Q: What does HSE06 on r2SCAN geometries give for a hydroxyl's H at interstitial H (charge -1; with two electrons trapped on metals) in In-Ga-Zn oxide (amorphous, 2:1:1 metal atomic ratio) (remark: such values missed their lab check, which had only other elements; a learned potential made the glass; most sites may ionize in a larger cell; some sites aren't minima in HSE06; most sites include a lasting rearrangement of the glass; most sites are probably less stable than at charge +1)?
A: The size of the quadrupole coupling C_Q of ²H (mean over 33 sites) is 0.240 MHz, the size of the quadrupole coupling C_Q of ²H (lowest of 33 sites) is 0.095 MHz, the size of the quadrupole coupling C_Q of ²H (highest of 33 sites) is 0.301 MHz, the scatter (1σ) of the size of the quadrupole coupling C_Q of ²H (over 33 sites) is 0.049 MHz and the size of the quadrupole coupling C_Q of ²H (mean over the 6 sites where its O is bonded to 2 In and 1 Zn) is 0.255 MHz.

Q: What does HSE06 on r2SCAN geometries give for an H on metal at an O vacancy holding one H (charge -1; with two electrons trapped on metals) in amorphous In-Ga-Zn oxide (In:Ga:Zn = 3:1:1) (remark: such values missed their lab check, which had only other elements; a learned potential made the glass; most sites may ionize in a larger cell; some sites aren't minima in HSE06; some sites include a lasting rearrangement of the glass; most sites are probably less stable than at charge +1)?
A: The size of the quadrupole coupling C_Q of ²H (mean over 30 sites) is 0.061 MHz, the size of the quadrupole coupling C_Q of ²H (lowest of 30 sites) is 0.022 MHz, the size of the quadrupole coupling C_Q of ²H (highest of 30 sites) is 0.104 MHz, the scatter (1σ) of the size of the quadrupole coupling C_Q of ²H (over 30 sites) is 0.019 MHz, the size of the quadrupole coupling C_Q of ²H (mean over the 5 sites where it's bonded to 2 In) is 0.047 MHz and the size of the quadrupole coupling C_Q of ²H (mean over the 3 sites where it's bonded to 1 In and 1 Ga) is 0.072 MHz.

Q: What does LAK on r2SCAN geometries give for an H on metal at an O vacancy holding one H (charge -1; with two electrons trapped on metals) in In-Ga-Zn oxide (amorphous, 1:3:2 metal atomic ratio) (remark: such values missed their lab check, which had only other elements; a learned potential made the glass; some sites may ionize in a larger cell; some sites aren't minima in HSE06; some sites include a lasting rearrangement of the glass; most sites are probably less stable than at charge +1)?
A: The size of the quadrupole coupling C_Q of ²H (mean over the 3 sites where it's bonded to 1 In and 1 Ga) is 0.064 MHz and the size of the quadrupole coupling C_Q of ²H (mean over the 3 sites where it's bonded to 1 In and 1 Zn) is 0.050 MHz.

Q: What does LAK on r2SCAN geometries give for a hydroxyl's H at interstitial H (charge +1) in In-Ga-Zn oxide (amorphous, 2:1:2 metal atomic ratio) (remark: such values missed their lab check, which had only other elements; a learned potential made the glass; some sites aren't minima in HSE06; some sites include a lasting rearrangement of the glass)?
A: The size of the quadrupole coupling C_Q of ²H (mean over 28 sites) is 0.226 MHz, the size of the quadrupole coupling C_Q of ²H (lowest of 28 sites) is 0.127 MHz, the size of the quadrupole coupling C_Q of ²H (highest of 28 sites) is 0.299 MHz, the scatter (1σ) of the size of the quadrupole coupling C_Q of ²H (over 28 sites) is 0.047 MHz, the size of the quadrupole coupling C_Q of ²H (mean over the 4 sites where its O is bonded to 2 In) is 0.238 MHz and the size of the quadrupole coupling C_Q of ²H (mean over the 3 sites where its O is bonded to 2 In and 1 Ga) is 0.166 MHz.

Q: What does HSE06 on r2SCAN geometries give for an H on metal at an O vacancy holding one H (charge -1; with two electrons trapped on metals) in low-density amorphous structure of InGaZnO4 at 4.75 grams per cubic centimetre (remark: such values missed their lab check, which had only other elements; a learned potential made the glass; most sites may ionize in a larger cell; some sites aren't minima in HSE06; some sites include a lasting rearrangement of the glass; most sites are probably less stable than at charge +1)?
A: The size of the quadrupole coupling C_Q of ²H (mean over 26 sites) is 0.071 MHz, the size of the quadrupole coupling C_Q of ²H (lowest of 26 sites) is 0.047 MHz, the size of the quadrupole coupling C_Q of ²H (highest of 26 sites) is 0.101 MHz, the scatter (1σ) of the size of the quadrupole coupling C_Q of ²H (over 26 sites) is 0.013 MHz and the size of the quadrupole coupling C_Q of ²H (mean over the 6 sites where it's bonded to 1 Ga) is 0.074 MHz.